Calculated properties

r2SCAN molecular dynamics gives the recoil ejection of Br from the surface of surface of amorphous InGaZnO$_4$, initially bare, with 3.4 HBr per nm² added (kick along the outward normal to the Br atom, which has 1 Br-In bond to the surface and is outermost, 1.16 nm² cell at 0 K, one trajectory after a recoil of 4.614 eV) (remark: the fragment may still share charge with the slab where its flight was stopped; a learned potential made the glass) a magnetisation integrated within the Br's atomic spheres at t = 155.8 fs of 0.29 μ_B.